DFT results

Zn3Pb5Se4Te4 in Cm
functional: AM05
volume per atom: 34.4 A^3/atom

CuF3 in C2/m
functional: r2SCAN+D3(BJ)
volume per atom: 11.9 A^3/atom

CdHgV2O6 in P1, P1 order with 100% unlike pairs
functional: DFT (PBEsol)
remark: doubtful
computed Eg: 0.79 eV

Zr2FePd in P4/mmm, spins parallel
functional: r2SCAN meta-GGA
remark: doubtful
total magnetic moment per atom: 0.26 μ_B/atom

Mg2Ge2P3As in Pm
functional: AM05
remark: doubtful: it includes the strain energy of another functional's geometry
ΔHf: -0.19 eV/atom

Cu2Ir in Cmcm
functional: DFT (PBEsol)
average DOS within approximately ±0.2 eV of the Fermi level: 0.877 states/eV per atom

FeCo7 in Cmmm
functional: MEAM (force field)
volume per atom: 11.2 A^3/atom

La2Ir4GaSn3 in P-4m2
functional: SevenNet-0 (machine-learned potential)
C44: 11.54 GPa
VRH Poisson's ratio: 0.446
polycrystalline longitudinal elastic wave velocity vl: 3.494 km s⁻¹
transverse elastic wave velocity in the polycrystal: 1.091 km s⁻¹
Debye characteristic temperature from elastic data: 132.6 K

AuCd2InSe4 in I-42m
functional: r2SCAN meta-GGA
ΔHf: -0.56 eV/atom

Ag4Cd2SiGeSe4Te4 in C2
functional: MACE-MPA-0 (machine-learned potential)
volume per atom: 30.1 A^3/atom

PbSi4O9 in P-6c2
functional: HSE06 hybrid DFT
computed Eg: 4.79 eV

Y2Pt4ZnIn3 in P-4m2
functional: SCAN
remark: doubtful: it includes the strain energy of another functional's geometry
ΔHf: -0.87 eV/atom